Calculated properties

L12 PtNi3 (Pm-3m), +2% biaxial strain in the (110) plane by r2SCAN → calculated electronic band gap 0.00 eV
V4GeSn3 (Amm2) by MACE-MPA-0 (machine-learned potential) → V/N 20.3 Å3/atom